DFT results

SnCr6Nb2 (Immm) by DFT (r2SCAN) -> ρ_calc 8.249 g/cc, mean nearest-neighbour distance 2.512 Å, cell length a 2.986 Å, length of lattice vector b 8.959 Å, length of lattice vector c 9.278 Å, avg. distance from Nb to its 14 NNs 2.805 Å
Al3PtFeMn (I4/mmm) by DFT (PBEsol) -> ρ_calc 8.509 g/cc, mean nearest-neighbour distance 2.511 Å, cell length a 4.182 Å, length of lattice vector c 17.26 Å, avg. distance from Fe to its 14 NNs 2.674 Å, avg. distance from Mn to its 14 NNs 2.675 Å
Hg2ZnMg3Sr3Ba3N3 (Pmmm) by DFT (PBEsol) -> ρ_calc 5.499 g/cc, mean nearest-neighbour distance 2.615 Å, cell length a 4.143 Å, length of lattice vector b 5.483 Å, length of lattice vector c 16.70 Å, avg. distance from Zn to its 8 NNs 3.403 Å
FrNa2LiCu2P2 (C2/m) by hybrid DFT (HSE06) -> ρ_calc 3.886 g/cc, mean nearest-neighbour distance 2.656 Å, cell length a 9.122 Å, length of lattice vector b 5.318 Å, length of lattice vector c 8.610 Å, lattice parameter β (conventional cell) 107.9 °
Zn12SbAs7O24 (P1) by DFT (PBEsol) -> ρ_calc 4.391 g/cc, mean nearest-neighbour distance 1.845 Å, cell length a 5.198 Å, length of lattice vector b 8.294 Å, length of lattice vector c 16.06 Å, avg. distance from As to its 3 NNs 1.791 Å
Pt5S4 (P21/c) by DFT (r2SCAN) -> ρ_calc 12.07 g/cc, mean nearest-neighbour distance 2.356 Å, cell length a 6.432 Å, length of lattice vector b 4.486 Å, length of lattice vector c 10.74 Å, lattice parameter β (conventional cell) 101.6 °
Pt4Ni2Fe3 (Imm2) by DFT (PBEsol) -> ρ_calc 15.16 g/cc, mean nearest-neighbour distance 2.537 Å, cell length a 3.743 Å, length of lattice vector b 7.863 Å, length of lattice vector c 7.928 Å, avg. distance from Fe to its 12 NNs 2.614 Å
ordered PdSe0.5S0.5 (P42) by DFT (r2SCAN) -> ρ_calc 7.174 g/cc, mean nearest-neighbour distance 2.388 Å, cell length a 6.638 Å, length of lattice vector c 6.806 Å, avg. distance from Se to its 4 NNs 2.421 Å, avg. distance from S to its 4 NNs 2.397 Å
KCsTe3 (Cmc21) by hybrid DFT (HSE06) -> ρ_calc 4.261 g/cc, mean nearest-neighbour distance 3.156 Å, cell length a 8.717 Å, length of lattice vector b 11.64 Å, length of lattice vector c 8.521 Å, avg. distance from K to its 8 NNs 3.811 Å
ordered Cs0.5Rb1.5PdH2 (Amm2) by hybrid DFT (HSE06) -> ρ_calc 3.989 g/cc, mean nearest-neighbour distance 2.235 Å, cell length a 6.216 Å, length of lattice vector b 6.223 Å, length of lattice vector c 13.05 Å, avg. distance from Cs to its 5 NNs 3.103 Å
GeCr2VSeS5 (P1) by DFT (PBEsol) -> ρ_calc 4.456 g/cc, mean nearest-neighbour distance 2.357 Å, cell length a 6.068 Å, length of lattice vector b 6.095 Å, length of lattice vector c 6.435 Å, avg. distance from Se to its 4 NNs 2.494 Å
Fe6Co6NiPt (Amm2) by DFT (r2SCAN) -> ρ_calc 9.588 g/cc, mean nearest-neighbour distance 2.495 Å, cell length a 3.573 Å, length of lattice vector b 3.578 Å, length of lattice vector c 25.54 Å, avg. distance from Ni to its 12 NNs 2.583 Å
ordered Ti2Mo0.5W0.5Cr3 (I4/mmm) by DFT (r2SCAN) (remark: doubtful: a missing or small moment may come from starting with too little spin, or none) -> ρ_calc 7.931 g/cc, mean nearest-neighbour distance 2.593 Å, cell length a 4.254 Å, length of lattice vector c 18.12 Å, avg. distance from W to its 8 NNs 2.582 Å, avg. distance from Mo to its 8 NNs 2.582 Å
ordered Si2Se0.5S0.5 (P-1) by r2SCAN+rVV10 -> ρ_calc 2.804 g/cc, mean nearest-neighbour distance 2.241 Å, cell length a 5.255 Å, length of lattice vector b 5.263 Å, length of lattice vector c 9.805 Å, avg. distance from Se to its 2 NNs 2.327 Å
InAl5P2As3Sb (Pmm2) by DFT (r2SCAN) -> ρ_calc 3.817 g/cc, mean nearest-neighbour distance 2.443 Å, cell length a 4.067 Å, length of lattice vector b 12.24 Å, length of lattice vector c 5.752 Å, avg. distance from In to its 4 NNs 2.587 Å
ordered Bi2Te1.5S1.5 (Pmn21) by HSE06+D3 -> ρ_calc 6.940 g/cc, mean nearest-neighbour distance 2.739 Å, cell length a 4.145 Å, length of lattice vector b 13.23 Å, length of lattice vector c 11.48 Å, avg. distance from S to its 3 NNs 2.804 Å
InVO3 (R3c) by DFT (r2SCAN) -> ρ_calc 6.261 g/cc, mean nearest-neighbour distance 2.019 Å, cell length a 5.300 Å, length of lattice vector c 13.98 Å, avg. distance from In to its 6 NNs 2.204 Å, avg. distance from V to its 6 NNs 2.039 Å
YAl2In3Te6 (C2/m) by DFT (r2SCAN) -> ρ_calc 5.624 g/cc, mean nearest-neighbour distance 2.986 Å, cell length a 7.398 Å, length of lattice vector b 12.73 Å, length of lattice vector c 8.232 Å, lattice parameter β (conventional cell) 107.3 °
Ni12Co2Mn (C2/m) by DFT (r2SCAN) -> ρ_calc 9.042 g/cc, mean nearest-neighbour distance 2.462 Å, cell length a 4.283 Å, length of lattice vector b 7.418 Å, length of lattice vector c 10.24 Å, lattice parameter β (conventional cell) 98.01 °
Ni3MnTe4 (P-43m) by DFT (PBEsol) (remark: not the ground state) -> ρ_calc 7.264 g/cc, mean nearest-neighbour distance 2.475 Å, cell length a 5.534 Å, avg. distance from Te to its 4 NNs 2.489 Å
Ir7NiSn2Ge2 (Cm) by DFT (r2SCAN) -> ρ_calc 16.41 g/cc, mean nearest-neighbour distance 2.546 Å, cell length a 12.63 Å, length of lattice vector b 3.874 Å, length of lattice vector c 8.557 Å, lattice parameter β (conventional cell) 120.2 °
Al2GaLaO6 (P-1) by hybrid DFT (HSE06) -> ρ_calc 4.856 g/cc, mean nearest-neighbour distance 1.864 Å, cell length a 6.481 Å, length of lattice vector b 6.617 Å, length of lattice vector c 7.246 Å, avg. distance from La to its 7 NNs 2.501 Å
K4NaLiP2 (C2/m) by DFT (PBEsol) -> ρ_calc 1.817 g/cc, mean nearest-neighbour distance 3.051 Å, cell length a 22.62 Å, length of lattice vector b 5.021 Å, length of lattice vector c 8.650 Å, lattice parameter β (conventional cell) 112.5 °
ordered In0.75Ga0.25As0.5Sb0.125P0.375 (Fmm2) by DFT (r2SCAN) -> ρ_calc 5.222 g/cc, mean nearest-neighbour distance 2.548 Å, cell length a 8.438 Å, length of lattice vector b 8.446 Å, length of lattice vector c 23.96 Å, avg. distance from Sb to its 4 NNs 2.702 Å
ordered Zr0.5Ti0.5FeH (C2/m) by DFT (r2SCAN) (remark: doubtful: the cells may be in different spin or electronic states, so their differences needn't come from the stated change) -> ρ_calc 6.829 g/cc
Ir4Sb4Te3S (R3) by hybrid DFT (HSE06) -> ρ_calc 10.96 g/cc, mean nearest-neighbour distance 2.602 Å, cell length a 8.907 Å, length of lattice vector c 11.05 Å, avg. distance from Te to its 4 NNs 2.666 Å, avg. distance from S to its 4 NNs 2.586 Å
Al7GaN4P4 (P1) by hybrid DFT (HSE06) -> ρ_calc 3.081 g/cc, mean nearest-neighbour distance 2.021 Å, cell length a 5.978 Å, length of lattice vector b 6.936 Å, length of lattice vector c 6.979 Å, nearest-neighbor distance averaged over Ga atoms 1.973 Å
Cr5MgTe3Se5 (Cm) by DFT (r2SCAN) -> ρ_calc 5.599 g/cc, mean nearest-neighbour distance 2.587 Å, cell length a 12.42 Å, length of lattice vector b 8.354 Å, length of lattice vector c 7.761 Å, lattice parameter β (conventional cell) 128.6 °
Co5Mn (Amm2) by DFT (PBEsol) (remark: doubtful) -> ρ_calc 9.521 g/cc, mean nearest-neighbour distance 2.407 Å, cell length a 3.912 Å, length of lattice vector b 2.446 Å, length of lattice vector c 12.74 Å, avg. distance from Co to its 12 NNs 2.432 Å
BiZn3I3 (Pm) by DFT (r2SCAN) -> ρ_calc 5.238 g/cc, mean nearest-neighbour distance 2.667 Å, cell length a 7.298 Å, length of lattice vector b 4.486 Å, length of lattice vector c 7.611 Å, lattice parameter β (conventional cell) 91.05 °
HfCoNi3Ga3 (I212121) by DFT (r2SCAN) -> ρ_calc 10.14 g/cc, mean nearest-neighbour distance 2.512 Å, cell length a 5.834 Å, length of lattice vector b 5.867 Å, length of lattice vector c 11.92 Å, avg. distance from Co to its 14 NNs 2.715 Å
Ti4HF7 (P-43m) by DFT (PBEsol) -> ρ_calc 4.195 g/cc, mean nearest-neighbour distance 2.165 Å, cell length a 5.050 Å, avg. distance from H to its 4 NNs 2.121 Å, avg. distance from F to its 4 NNs 2.197 Å